{"compound": "wurtzite ZnO", "space_group": "P63mc", "system": "Cu on Zn's site next to interstitial H, charge +1, spin 1/2, about Cs symmetry, nucleus: Zn with 4 O at 1.97 to 2.02 Å, 3.56 Å from the atom with the most spin", "method": "r2SCAN on HSE06 geometries", "remark": "the isotropic part lacks core polarization", "a_iso(⁶⁷Zn) [MHz]": -1.04, "b(⁶⁷Zn) (hyperfine convention A∥ = a + 2b) [MHz]": 1.03}